Calculated properties

formula; case; theory; remark; result
gas-phase dissociation Hf(NMe2)3(OAc)⁻ → Hf(NMe2)2(OAc) + NMe2⁻; -; ωB97M-V//ωB97X-D3(BJ); "not checked against measurements; the ion is at best metastable"; fragmentation energy at 0 K 3.51 eV
ruthenium at a Σ5 (001) twist grain boundary in face-centered cubic rhodium; substitutional at Rh site, 2.77 solute atoms/nm²; r2SCAN + Landauer transport; "this method missed its lab check on pure metals' clean boundaries; may not be converged"; "added area-specific resistance vs. the undoped boundary 0.030 fΩ m²; area-specific resistance 0.429 fΩ m²; mean electron reflectivity 50.5 %; Landauer conductance per unit cross-sectional area 1.178 ×10¹⁵ S/m²"
4H-SiC(000-1), with one H on each top C atom, after replacing 6.1 H per nm² by F; 0.98 nm² cell; r2SCAN+rVV10; "a rebuilt layer, which a real surface needn't reach; from a provisional projection; on the hexagonally stacked one of this polytype's two terraces"; "mean F-Si ICOHP for added fluorine bonded to 1 Si -8.46 eV; avg. F-Si bond order from ICOBI, added F on 1 Si 0.65"
gaseous InCl(NMe2)2; name: chlorobis(dimethylamido)indium; G0W0@ωB97X-D3(BJ)//ωB97X-D3(BJ); -; ionization energy of occupied level 1, counted from the highest, degenerate levels grouped 8.1 eV